[rVV10] 2H-CrS2 (space group P63/mmc): computed VBM–CBM gap = 0.43 eV
[r2SCAN] TiGeO4 (space group Cmmm), at 10 GPa: atomic volume = 9.6 Å³/atom
[PBEsol] NaLiHgSiSe4 (space group I-4, No. 82): E_form = -0.66 eV per atom
[AM05] BaCa3SbTe2Cl (space group Immm, No. 71) (remark: doubtful): conduction-band effective mass = 0.34 m₀
[PET-OMat-S (machine-learned potential)] CaIrGa3 (space group I4mm, No. 107): atomic volume = 20.0 Å³/atom
[PBEsol] Zr2Ti2SnSb (space group I4mm), on the lattice of Zr2Ti2BiSb: wavenumber of the lowest-lying optical phonon at the Brillouin zone centre (negative if imaginary) = 88.43 cm⁻¹
[TM] LaCuSi (space group P63/mmc, No. 194), uniaxially strained by -1.5% along [11-20]: average DOS within approximately ±0.2 eV of the Fermi level = 0.652 states/eV per atom
[r2SCAN] BaIn2S2Se2 (space group Cccm, No. 66): atomic volume = 30.4 Å³/atom
[PBEsol] InGa2BP3Sb (space group Amm2, No. 38) (remark: doubtful): one-third of the trace of the high-frequency dielectric tensor = 12.41, mean long-wavelength refractive index = 3.523
[PBEsol+DMFT] MnPtNi2 (space group P4/mmm, No. 123): largest screened d-shell local moment in the paramagnetic phase = 3.672 μB, largest unscreened (instantaneous) d-shell local moment = 3.815 μB
[PBEsol+U] K2VMnF6 (space group Fm-3m, No. 225): incompressibility = 69 GPa
[r2SCAN] cubic tantalum carbide (remark: without LO-TO splitting): ω_max(Γ) = 541 cm⁻¹
[optB88-vdW] KGeO6I (space group P312), +1.2% uniaxial strain along [1-100]: computed min. direct gap = 1.676 eV
[LDA] palladium monosilicide (space group P4/nmm, No. 129): wavenumber of the lowest-lying optical phonon at the Brillouin zone centre (negative if imaginary) = 138.2 cm⁻¹
[PBEsol] Lu2Si2Se7 (space group C2/m, No. 12): incompressibility = 46 GPa
[HSE06] Ba2CrNbO6 (space group Fm-3m, No. 225) (remark: not the ground state): E_form = -2.88 eV per atom
[HSE06] RhCuAl2 (space group Fm-3m): computed VBM–CBM gap = 0.00 eV
[PBEsol] Ta2Nb4C3 (space group P-3m1, No. 164): atomic volume = 13.8 Å³/atom
[HSE06] InGa2N3 (space group Imm2, No. 44): computed VBM–CBM gap = 1.85 eV
[LDA] LaRu2SiGeN (space group I4mm, No. 107): average DOS within approximately ±0.4 eV of the Fermi level = 0.452 states/eV per atom
[rev-vdW-DF2] ZrTi2InC (space group P4/mmm, No. 123): atomic volume = 16.4 Å³/atom
[HSE06] YCuPb5 (space group P4/mmm, No. 123): average DOS within approximately ±0.2 eV of the Fermi level = 0.411 states/eV per atom, single-crystal elastic constant C11 = 56.25 GPa, single-crystal elastic constant C12 = 49.74 GPa, single-crystal elastic constant C13 = 50.88 GPa, single-crystal elastic constant C33 = 50.98 GPa, single-crystal elastic constant C44 = -0.37 GPa
[r2SCAN] rhombohedral potassium niobate, (11-20)-plane biaxial strain: -2%: strain energy per atom = 8.594 meV atom⁻¹, average in-plane stress (σ_xx + σ_yy)/2 (tensile > 0) = -5.540 GPa
[optB88-vdW] Tl2CdZnF6 (space group P4/mmm, No. 123): single-crystal elastic constant C33 = 132.4 GPa, single-crystal elastic constant C44 = 19.50 GPa, ν (Hill average) = 0.343, v_L (polycrystal) = 3.978 km/s, v_t (polycrystal) = 1.943 km/s, θ_D from elastic constants = 258.4 K